When WSi2 (I4/mmm, No. 139) (C11b, [110](001) shear, all other σ_ij = 0) is calculated with r2SCAN, the true shear stress τ at γ = 21% is 36.8 GPa, the true shear stress τ at γ = 24.5% is 38.8 GPa, the true shear stress τ at γ = 28% is 39.5 GPa and the true shear stress τ at γ = 29.8% is 38.9 GPa.